formula & space group & case & method & remark & result \\
\hline
Ru & P63/mmc & adsorbed atomic C on the (0001) surface, unreconstructed, with the A step (close-packed, with a square microfacet), on the vicinal (01-19) surface with terraces 10.5 Å wide on average, between A and B steps in turn, one C per 8.1 Å of step, with C in the terrace's middle, in an hcp hollow, bonded to 3 Ru of the terrace & DFT-PBEsol & - & height above the unrelaxed terrace 0.99 Å; shortest C-Ru distance 1.92 Å \\
clean NiSi(010) surface (indexed in Pnma with b as the shortest axis) & - & F atom (bonded to Si of the surface) of reacted SiF2 (split into FSi (on Ni and Si) and F (on Si)), surface coverage 0.89 nm⁻² & r2SCAN ΔSCF on r2SCAN+rVV10 geometries & not checked against measurements; the thin slab distorts; the surface is metastable, as it has a lower form; other products may be lower & core-level F 1s binding-energy shift (relative to F bonded to Si in gaseous SiF2, after adding the adsorbate-free surface's work function) -3.44 eV; initial-state part of the F 1s shift (relative to F bonded to Si in gaseous SiF2, after adding the adsorbate-free surface's work function) -0.44 eV; final-state (screening) part of the F 1s shift (relative to F bonded to Si in gaseous SiF2, after adding the adsorbate-free surface's work function) -3.00 eV \\
gaseous [InEt]2 & - & - & PBE0-D3(BJ) & - & shortest In-C distance (centre to ligand) 2.223 Å; longest In-C distance (centre to ligand) 2.727 Å; intrinsic atomic orbital charge on the central In 0.20 e; Bader charge on the central In 0.41 e; distance between the two central atoms 2.970 Å \\
gaseous NiOI & - & name: iodooxonickel & binary-encounter-Bethe (BEB) theory on Hartree-Fock orbitals with an ωB97M-V threshold & not checked against measurements; its ionization threshold is unsure; Hartree-Fock's electronic state may differ from DFT's & total electron-impact ionization cross section at 10 eV 0.140 Å²; total electron-impact ionization cross section at 12 eV 0.967 Å²; total electron-impact ionization cross section at 15 eV 2.48 Å²; total electron-impact ionization cross section at 20 eV 4.59 Å²; total electron-impact ionization cross section at 30 eV 7.11 Å²; total electron-impact ionization cross section at 50 eV 8.87 Å² \\
gaseous SiMe3(NMe2) & - & name: (dimethylamino)trimethylsilane (DMATMS) & ωB97X-D3(BJ) & - & Si-C distance (center to ligand) 1.872 Å; Si-N distance 1.737 Å; smallest C-Si-C angle 109 degrees; largest C-Si-C angle 110 degrees; smallest C-Si-N angle 109 degrees; largest C-Si-N angle 112 degrees \\
the reaction SiCl3OC(CH3)(CHC(CH3)(O))* → SiCl2OC(CH3)(CHC(CH3)(O))* + Cl* on Si-terminated CoSi2(111) & - & - & rev-vdW-DF2 & - & Si-Cl distance in the transition state (breaking bond) 2.26 Å; magnitude of the transition state's imaginary frequency (rigid slab) 122 cm-1; net Bader charge on the adsorbate in the transition state -1.54 e; zero-point correction to the forward barrier -0.04 eV \\
cuprite cuprous oxide & - & point defect In$_\text{i}$, ground-state configuration along the migration path & DFT (r2SCAN) & a rival form or path lies close; not checked against measurements & relaxation volume (charge +1, Fermi level at the valence band top) 22.2 Å³; relaxation volume (charge +1, Fermi level at the conduction band bottom) 25.1 Å³ \\
the reaction SiF* → F* + Si* on Mo(110) & - & - & non-spin-polarized r2SCAN+rVV10//rev-vdW-DF2 in VASP & the same calculation in rev-vdW-DF2 missed its lab check; these minima needn't be the lowest & forward barrier from the local minimum just before the transition state 1.188 eV; reverse barrier from the local minimum just after the transition state 1.029 eV \\
borophosphosilicate glass (BPSG) with 3 B and 2 P atoms per 14 Si atoms (Si$_{28}$B$_{6}$P$_{4}$O$_{75}$ cell) & - & reaction Si-O + H2 → Si-H + H-O of one molecule with one Si-O bond, single site chosen for a low-energy product: bond length 1.62 Å, Si under attack bound to 4 O, departing O bound to 1 B and 1 Si with a bond angle of 121° & rev-vdW-DF2 on r2SCAN+rVV10 geometries & barely checked against measurements; the glass is a bond-switching model; other bonds change too; probably about 0.2 eV too low, to judge by coupled cluster on molecules & activation barrier (from the molecule's lowest state beside the bond) 2.23 eV \\
InAs (F-43m) with Si on 6.25% of the In sites (1.1×10²¹ cm⁻³) & - & periodic array of neutral dopants, at the undoped r2SCAN+rVV10 lattice, no spin-orbit coupling & DFT (r2SCAN) & not checked against measurements; the sampled k-points may miss some valleys & Fermi level above the conduction band edge (undoped host with as many electrons in jellium) 1.451 eV \\
gaseous HfH2Cl & - & name: chlorodihydridohafnium & ωB97M-V without VV10//ωB97X-D3(BJ) & not checked against measurements & mean static electronic polarizability 9.85 Å³ \\
(001)Ge/SiO$_{2}$ structure & - & O atom (bonded to 2 Ge at 1.76 Å with an angle of 137°; 0.4 Å into the Ge from the interface) in a stack & r2SCAN ΔSCF on HSE06 geometries & atoms' shifts narrowly missed their lab check; one small model of the interface; includes this model's interface dipole & core-level O 1s binding-energy shift (relative to the mean line inside the amorphous SiO2) -2.03 eV \\
gas-phase reaction InH3(CO) → InH3 + CO & - & - & a collision-limit estimate on r2SCAN-D4//PBE0-D3(BJ) & not checked against measurements & log10 of an upper bound on the high-pressure rate constant in s⁻¹ (200 °C) 12.4; log10 of an upper bound on the high-pressure rate constant in s⁻¹ (300 °C) 13.0 \\
dissociation step *WO(C$_{2}$H$_{4}$)F$_{3}$ → *WOF$_{3}$ + *C$_{2}$H$_{4}$ on the (110) facet of W & - & - & optB88-vdW//rev-vdW-DF2 & the same calculation in rev-vdW-DF2 missed its lab check & activation barrier from the adsorbed reactant 0.34 eV \\
HfO$_{2}$ with an amorphous structure & - & reaction Hf-O + H2 → Hf-H + H-O of one molecule with one Hf-O bond, before the molecule arrives at one representative 2.2 Å Hf–O bond, attacked Hf coordinated by 8 O, leaving O by 3 Hf at 103° and 144° to that bond & r2SCAN+rVV10 & a learned potential made the glass & Bader charge of the attacked Hf 2.68 e; Bader charge of the leaving O -1.30 e \\
amorphous InGaZnO4 of low density (5.24 g/cm³) & - & Ga atom (bonded to 4 O at 1.82 to 1.86 Å), defect-free, quenched sample 6 & r2SCAN with semicore states & such values missed their lab check; a learned potential made the glass & quadrupole coupling C_Q of ⁷¹Ga 12.9 MHz \\